With r2SCAN ΔSCF, we obtain for an O atom (of a hydroxyl; neighbours Ga at 1.91 Å (which has 4 O), In at 2.08 Å (5 O); H at 0.989 Å; 0.99 Å from the defect) at interstitial H (charge +1; as a hydroxyl; nearest metals Ga at 2.4 Å, Ga at 2.5 Å, In at 2.7 Å, Ga at 2.8 Å and In at 3.5 Å) in InGaZnO<sub>4</sub> (amorphous, low density, 5.53 g/cm³) (remark: a learned potential made the glass; without the cell's charged background, about 0.2 eV higher per unit of positive charge) an O 1s core-level binding energy shift relative to the O average in the defect-free film of 1.64 eV. With optB88-vdW//r2SCAN+rVV10, we obtain for the reaction Ru(tmm)(CO)3 → Ru(tmm)(CO)2* + CO* (Ru(tmm)(CO)3 = tricarbonyl(trimethylenemethane)ruthenium) at a full inhibitor layer of benzenethiol (bound by PhSH → C6H5* + S* + ½ H2; 1.9 per nm²) on bare Ru(0001) (1.57 nm² cell) (remark: not checked against measurements; the inhibitors move aside, over an unknown barrier; the top may be a constrained point on the way into the layer) an apparent activation energy relative to the separated reactants of 0.28 eV and a TS energy on the inhibited surface relative to that on the uninhibited surface, each at its best site of 3.43 eV. Calculations on the gas-phase reaction MoF2Cl3 → MoFCl3 + F with ωB97M-V//PBE0-D3(BJ) yield a bond dissociation enthalpy at 298 K of 333.1 kJ/mol, a ΔG<sub>rxn</sub> at 298 K and 1 bar of 289 kJ/mol, a ΔG<sub>rxn</sub> at 500 K and 1 bar of 260 kJ/mol and a ΔG<sub>rxn</sub> at 700 K and 1 bar of 232 kJ/mol. Calculations on the reaction Ru(C6H6)(chd)* → Ru(cyclo[CCHCHCHCHCH])(chd)* + H* on Al-terminated RuAl(100) (chd: 1,3-cyclohexadiene) with r2SCAN+rVV10//rev-vdW-DF2 (remark: this method puts whole depositions too far uphill) yield a Δ<sub>r</sub>E for separately adsorbed species of -1.82 eV. With harmonic transition-state theory on optB88-vdW//rev-vdW-DF2, we obtain for the reaction Al(acac)* → Al* + acac* on Al-terminated θ-CuAl2(001) precovered with 10.9 O per nm² (1.46 nm² cell, acac: acetylacetonate) (remark: the same calculation in rev-vdW-DF2 missed its lab check on clean surfaces' barriers; the surface itself rearranges; the layer rearranges into a lower form than its reference; the layer has a lower arrangement that the search missed; the saddle has no imaginary mode on a rigid slab; counts from the reactant's rearranged layer; the top may be too high, as its layer is in a higher form than the reactant's; may include a further rebuilding of the surface; the barrier may be too low, as DFT didn't follow the whole path) a log₁₀ of the forward rate constant k<sub>f</sub> (s⁻¹) at 200 °C of -9.9, a log₁₀ of the forward rate constant k<sub>f</sub> (s⁻¹) at 300 °C of -5.9 and a log₁₀ of the forward rate constant k<sub>f</sub> (s⁻¹) at 400 °C of -3.2. Calculations on an N atom (bonded to 3 C, and to Cu of the surface) of intact adsorbed NMe3 on bare Cu(111) slab (adsorption density 1.14 nm⁻²) with r2SCAN on r2SCAN+rVV10 geometries yield a ground-state q<sub>Bader</sub>(N) of -1.12 e, a N Bader charge (core-hole state, incl. hole charge) of -1.13 e and an adsorbate's uptake of Bader electrons in response to core ionisation (overstates the charge transfer) of 0.34. Calculations on C on Si's site near the interface of nitrided SiO2 on 4H-SiC(11-20) (3.7 Å past interface 2 into 4H-SiC, position bonded to 4 carbon atoms) with HSE06 hybrid DFT (remark: one site in one model; one charge is only metastable; this method missed its lab check; includes rebonding) yield a fixed-geometry -1 → 0 level above the valence-band edge of 4H-SiC of 2.05 eV, an E(q = 0, geometry of q = -1) − E(q = 0, relaxed geometry) of 1.26 eV and a ΔQ (0/-1) of 4.3 amu^½ Å. With transition-state theory on HSE06-D3(BJ)//r2SCAN+rVV10, we obtain for bis(ethylcyclopentadienyl)ruthenium adsorbed on a full inhibitor layer of CF3COOH (bound by CF3COOH + NH2* → C2O2F3* + NH3; 3.4 per nm²) on amorphous Si3N4 with 4.3 NH2 and 4.3 NH per nm² (1.16 nm² cell) (remark: not checked against measurements; one patch of a glass that a learned potential made; the slab has a lower form; with estimated vibrations) a log10(k<sub>des</sub>/s⁻¹) for molecular desorption at 150 °C of 12.6.